Simulation summary

nitrided SiO2 on Si(001), regular Si-Si bond with added NH (charge 0; 0.8 Å into the Si from the interface; nearest its centre are N at 0.0 Å, H at 1.0 Å and Si at 1.7 Å) in a stack by PBEsol on HSE06 geometries (remark: atoms' shifts narrowly missed their lab check; one small model of the interface) -> change in initial-state Si 2p binding energy caused by the defect at one atom 3.3 Å from its centre 0.04 eV, average initial-state Si 2p BE shift due to the defect for the 2 atoms in the lower-valued of 2 groups 3.4 Å from its center -0.01 eV, defect-induced initial-state Si 2p binding-energy shift for one atom 3.4 Å from the defect center (higher-valued of 2 site types at that distance) 0.10 eV, change in initial-state O 1s binding energy caused by the defect at one atom 3.6 Å from its centre 0.05 eV, defect-induced ΔEB(Si 2p) (initial state, one atom 3.9 Å from the defect center, lower of 2 distinct values there) -0.16 eV, defect-induced initial-state Si 2p binding-energy shift for one atom 3.9 Å from the defect center (higher-valued of 2 site types at that distance) 0.02 eV